DFT results

- SmBiS₃ [P2₁/m]: r2SCAN+rVV10 ΔEf -1.4 eV atom⁻¹
- Sc₆WO₁₂ [R3̄]: r2SCAN+rVV10 ΔEf -3.6 eV atom⁻¹; vs measured: formation enthalpy -6577.2 kJ/mol
- Eu₂MgGa₃ [Cm]: hybrid DFT (HSE06) ΔEf -0.4 eV atom⁻¹
- Ca₂Ir₂Zn [Immm]: DFT (r2SCAN) ΔEf -0.5 eV atom⁻¹
- Li₄Ge₂O₅ [Cm], no spin: hybrid DFT (HSE06) ΔEf -1.9 eV atom⁻¹
- HfTe₄ [P2₁/m]: hybrid DFT (HSE06) ΔEf -0.6 eV atom⁻¹
- Cs₃Tl₂I₇ [I4/mmm]: DFT (r2SCAN) ΔEf -1.1 eV atom⁻¹
- Sr₂CdAs₂ [Cmc2₁]: DFT (r2SCAN) ΔEf -1.2 eV atom⁻¹
- NaNi47Cu16 [I4/mmm]: DFT (r2SCAN) ΔEf 0.1 eV atom⁻¹
- La6Sn3O2 [I4/mmm]: DFT (r2SCAN) ΔEf -1.7 eV atom⁻¹
- InNbO₃ [R3̄]: r2SCAN+rVV10 ΔEf -2.3 eV atom⁻¹
- farringtonite-type MgCo₂(PO₄)₂: DFT (r2SCAN) ΔEf -2.2 eV atom⁻¹